Calculated properties

Q: What does r²SCAN+rVV10 give for a vacuum-separated HfO2 (110) slab containing 8 cation planes and constructed from the non-centrosymmetric orthorhombic structure (space group Pca2_1) (polar axis c, in-plane lattice relaxed, with areas as cut, bare) (remark: not checked against measurements)?
A: The lower principal in-plane strain from the bulk's lattice (positive if tensile) is -0.62 %, the higher principal in-plane strain from the bulk's lattice (positive if tensile) is 1.20 % and the energy gained by relaxing the in-plane lattice is 5.3 meV per cation.

Task: estimate the r²SCAN+rVV10 result for a vacuum-separated ZrO2 (010) slab containing 8 cation planes and constructed from the non-centrosymmetric orthorhombic structure (space group Pca2_1) (polar axis c, in-plane lattice relaxed, with areas as cut, bare) (remark: not checked against measurements).
Answer: lower principal in-plane strain from the bulk's lattice (positive if tensile) -0.52 %, higher principal in-plane strain from the bulk's lattice (positive if tensile) 0.81 % and energy gained by relaxing the in-plane lattice 2.4 meV per cation

Q: What does r²SCAN+rVV10 give for a free-standing (101) film of 8 cation layers cut from polar orthorhombic (Pca21) Hf0.5Zr0.5O2 (polar axis c, Hf and Zr in alternate planes, in-plane lattice relaxed, with areas as cut, bare, faces named by its polarization as cut) (remark: not checked against measurements; the film left that phase as it relaxed, and what it became depends on the search)?
A: The lower principal in-plane strain from the bulk's lattice (positive if tensile) is -10.09 %, the higher principal in-plane strain from the bulk's lattice (positive if tensile) is 4.80 % and the energy gained by relaxing the in-plane lattice is 212.7 meV per cation.

Task: estimate the r²SCAN+rVV10 result for a freestanding rutile-type SnO2 (P42/mnm) nanosheet with (110) faces and a thickness of 4 cation layers (in-plane lattice relaxed, with areas as cut, bare) (remark: not checked against measurements).
Answer: lower principal in-plane strain from the bulk's lattice (positive if tensile) -1.39 %, higher principal in-plane strain from the bulk's lattice (positive if tensile) 0.79 % and energy gained by relaxing the in-plane lattice 8.4 meV per cation

Q: What does r²SCAN+rVV10 give for a free-standing (0001) film of 8 cation layers cut from α (corundum, R-3c) Al2O3 (indexed on a 4.8 × 4.8 × 13.0 Å cell, in-plane lattice relaxed, with areas as cut, bare) (remark: not checked against measurements)?
A: The lower principal in-plane strain from the bulk's lattice (positive if tensile) is 0.86 %, the higher principal in-plane strain from the bulk's lattice (positive if tensile) is 0.87 % and the energy gained by relaxing the in-plane lattice is 5.7 meV per cation.

Q: What does r²SCAN+rVV10 give for a free-standing brookite TiO2 nanosheet with (100) faces and 6 cation layers (indexed on a 9.2 × 5.4 × 5.1 Å cell, in-plane lattice relaxed, with areas as cut, bare) (remark: not checked against measurements)?
A: The lower principal in-plane strain from the bulk's lattice (positive if tensile) is 0.36 %, the higher principal in-plane strain from the bulk's lattice (positive if tensile) is 2.88 % and the energy gained by relaxing the in-plane lattice is 18.1 meV per cation.

Task: estimate the r²SCAN+rVV10 result for a free-standing (11-20) film of 10 cation layers cut from wurtzite (P63mc) ZnO (in-plane lattice relaxed, with areas as cut, bare) (remark: not checked against measurements).
Answer: lower principal in-plane strain from the bulk's lattice (positive if tensile) 0.10 %, higher principal in-plane strain from the bulk's lattice (positive if tensile) 0.68 % and energy gained by relaxing the in-plane lattice 0.4 meV per cation